Compound  Symmetry  Theory  Result
Bi3O7Si  P63, No. 173  r2SCAN meta-GGA  electron occupation of the 6s subshell per bismuth atom 1.7; centre of gravity of the occupied Bi 6s states with respect to the Fermi energy -8.12 eV; electron occupation of the 6p subshell per bismuth atom 1.3; centre of gravity of the occupied Bi 6p states with respect to the Fermi energy -3.82 eV; electron occupation of the 3p subshell per silicon atom 0.9; centre of gravity of the occupied Si 3p states with respect to the Fermi energy -4.48 eV
Cl6In2LiNp  C2/m, No. 12  r2SCAN+U  electron occupation of the 5s subshell per indium atom 1.9; barycentre of the filled part of the In 5s band referenced to the valence band edge Ev -2.73 eV; electron occupation of the 5p subshell per indium atom 0.6; electron occupation of the 6d subshell per neptunium atom 1.7; electron occupation of the 5f subshell per neptunium atom 4.2; barycentre of the filled part of the Np 5f band referenced to the valence band edge Ev -0.30 eV
K2O6PaW  Fm-3m, No. 225  r2SCAN meta-GGA  electron occupation of the 5d subshell per tungsten atom 3.2; centre of gravity of the occupied W 5d states with respect to the Fermi energy -6.04 eV; electron occupation of the 2p subshell per oxygen atom 4.8; centre of gravity of the occupied O 2p states with respect to the Fermi energy -5.11 eV
F5Ni3O  Pm, No. 6  r2SCAN+U  electron occupation of the 3d subshell per nickel atom 8.1; barycentre of the filled part of the Ni 3d band referenced to the valence band edge Ev -2.52 eV; electron occupation of the 2p subshell per oxygen atom 4.8; barycentre of the filled part of the O 2p band referenced to the valence band edge Ev -3.09 eV; electron occupation of the 2p subshell per fluorine atom 5.7; barycentre of the filled part of the F 2p band referenced to the valence band edge Ev -3.95 eV
ZnIn5Ga4  C2/m  r2SCAN meta-GGA  electron occupation of the 4s subshell per gallium atom 1.3; centre of gravity of the occupied Ga 4s states with respect to the Fermi energy -5.55 eV; electron occupation of the 4p subshell per gallium atom 2.0; centre of gravity of the occupied Ga 4p states with respect to the Fermi energy -3.95 eV
AsB2Ru5Ta2  P4/mbm, No. 127  r2SCAN meta-GGA  electron occupation of the 4s subshell per arsenic atom 1.5; centre of gravity of the occupied As 4s states with respect to the Fermi energy -13.04 eV; electron occupation of the 4p subshell per arsenic atom 3.3; centre of gravity of the occupied As 4p states with respect to the Fermi energy -5.68 eV
wurtzite GeSi  P63mc, No. 186  r2SCAN meta-GGA  electron occupation of the 4s subshell per germanium atom 1.3; barycentre of the filled part of the Ge 4s band referenced to the valence band edge Ev -9.67 eV; electron occupation of the 4p subshell per germanium atom 2.8; barycentre of the filled part of the Ge 4p band referenced to the valence band edge Ev -3.98 eV; electron occupation of the 3p subshell per silicon atom 2.7; barycentre of the filled part of the Si 3p band referenced to the valence band edge Ev -4.04 eV
MnNbS8Tl6  P-43m, No. 215  r2SCAN+rVV10  electron occupation of the 6s subshell per thallium atom 1.8; barycentre of the filled part of the Tl 6s band referenced to the valence band edge Ev -5.09 eV; electron occupation of the 6p subshell per thallium atom 1.0; electron occupation of the 3d subshell per manganese atom 5.4; barycentre of the filled part of the Mn 3d band referenced to the valence band edge Ev -3.61 eV; electron occupation of the 4d subshell per niobium atom 3.8
OSc2YZn  P4/mmm, No. 123  r2SCAN meta-GGA  electron occupation of the 2p subshell per oxygen atom 4.9; centre of gravity of the occupied O 2p states with respect to the Fermi energy -6.94 eV
TlGaBr3  P21/c  r2SCAN+rVV10  electron occupation of the 6s subshell per thallium atom 2.0; barycentre of the filled part of the Tl 6s band referenced to the valence band edge Ev -3.67 eV; electron occupation of the 6p subshell per thallium atom 0.8; electron occupation of the 4s subshell per gallium atom 1.1; barycentre of the filled part of the Ga 4s band referenced to the valence band edge Ev -6.22 eV; electron occupation of the 4p subshell per gallium atom 1.7
Mo2S3Se  P-6m2, No. 187  r2SCAN+rVV10  electron occupation of the 4d subshell per molybdenum atom 5.2; barycentre of the filled part of the Mo 4d band referenced to the valence band edge Ev -3.50 eV; electron occupation of the 4p subshell per selenium atom 4.2; barycentre of the filled part of the Se 4p band referenced to the valence band edge Ev -3.33 eV; electron occupation of the 3p subshell per sulfur atom 4.3; barycentre of the filled part of the S 3p band referenced to the valence band edge Ev -3.98 eV
BaPtO3  P63cm  r2SCAN meta-GGA  electron occupation of the 5p subshell per barium atom 5.9; barycentre of the filled part of the Ba 5p band referenced to the valence band edge Ev -11.68 eV; electron occupation of the 5d subshell per platinum atom 7.7; barycentre of the filled part of the Pt 5d band referenced to the valence band edge Ev -3.93 eV; electron occupation of the 2p subshell per oxygen atom 5.0; barycentre of the filled part of the O 2p band referenced to the valence band edge Ev -3.37 eV
La6AgAl  I4/mmm  r2SCAN meta-GGA  electron occupation of the 5d subshell per lanthanum atom 2.3; centre of gravity of the occupied La 5d states with respect to the Fermi energy -1.09 eV; electron occupation of the 4f subshell per lanthanum atom 0.1; centre of gravity of the occupied La 4f states with respect to the Fermi energy -0.76 eV; electron occupation of the 4d subshell per silver atom 9.7; centre of gravity of the occupied Ag 4d states with respect to the Fermi energy -4.84 eV
Ba2Ga3In  Fmmm, No. 69  r2SCAN meta-GGA  electron occupation of the 4s subshell per gallium atom 1.2; centre of gravity of the occupied Ga 4s states with respect to the Fermi energy -6.20 eV; electron occupation of the 4p subshell per gallium atom 2.6; centre of gravity of the occupied Ga 4p states with respect to the Fermi energy -1.99 eV
NpO12Sc6  R-3, No. 148  r2SCAN+U  electron occupation of the 3d subshell per scandium atom 1.2; barycentre of the filled part of the Sc 3d band referenced to the valence band edge Ev -2.41 eV; electron occupation of the 6d subshell per neptunium atom 1.7; barycentre of the filled part of the Np 6d band referenced to the valence band edge Ev -3.50 eV; electron occupation of the 5f subshell per neptunium atom 3.5; barycentre of the filled part of the Np 5f band referenced to the valence band edge Ev -1.36 eV
tin selenide  Cmcm, No. 63  r2SCAN+rVV10  electron occupation of the 5s subshell per tin atom 1.8; barycentre of the filled part of the Sn 5s band referenced to the valence band edge Ev -6.05 eV; electron occupation of the 5p subshell per tin atom 1.8; electron occupation of the 4p subshell per selenium atom 4.5; barycentre of the filled part of the Se 4p band referenced to the valence band edge Ev -3.02 eV